Computed values

* AgHg2Te2I (Cm, no. 8): HSE06 with spin-orbit coupling overall single-axis fraction of the VBM spin texture (HSE06) 74 %, CBM spin splitting (HSE06) 16 meV, coefficient of the k-linear term in the conduction-band-edge spin splitting calculated with HSE06 1.29 eV Å, Rashba character of the spin texture around the conduction band minimum in HSE06 96 %, fraction of the CBM spin texture along a single axis (HSE06) 56 %, overall proportion of CBM spin polarization along one axis from HSE06 56 %
* Tl2HgSnTe4 (I-42m, no. 121): HSE06 with spin-orbit coupling overall single-axis fraction of the VBM spin texture (HSE06) 50 %, HSE06 VBM valley splitting 0.000 meV
* Tl3PTeSe2 (Cm, no. 8): HSE06 with spin-orbit coupling overall single-axis fraction of the VBM spin texture (HSE06) 88 %, HSE06 VBM valley splitting 0.000 meV